PBEsol run on AgSr2GeSi2 (Fmmm), neutral Ge on the Si site, cell size N_atoms = 24 finished: electronic DOS in a window of about ±0.4 eV centered on the Fermi energy = 0.250 states/eV per atom